DFT results

Compound & Symmetry & Functional & Magnetization M [μB/atom] \\
\hline
Cs9AsTe3 & P2/m & r²SCAN+rVV10 & 0.0 \\
Sc2HfWOs4 & R-3m & r2SCAN & 0.0 \\
Ti$_{3}$Ir$_{2}$AlB$_{4}$ (titanium iridium aluminum boride) & P6$_{3}$/mmc & r2SCAN & 0.0 \\
SbP$_{2}$ & P2/m & r²SCAN+rVV10 & 0.0 \\